Calculated properties

Compound & Symmetry & System & Method & Calculated band gap Eg [eV] \\
\hline
enargite-type copper thiophosphate & - & - & DFT-HSE06 & 2.1 \\
ScB2N3 & Amm2 & - & DFT-HSE06 & 1.2 \\
PtVSe4 & P2/m & 6 GPa & DFT-PBEsol & 0.0 \\
Al4InP3As2 & R3m & - & DFT (LDA) & 1.3 \\
zirconium dibromide (ZrBr2) & - & ultrathin sheet & DFT-HSE06 & 1.1 \\
BaAg4SrO4 & C2 & - & HSE06@PBE & 2.7 \\
K3Na2Cl5 & Immm & - & HSE06@PBE & 6.4 \\
SnZnHgS4 & I-4 & uniaxially strained by -1.5% along [110] & DFT-PBEsol & 1.2 \\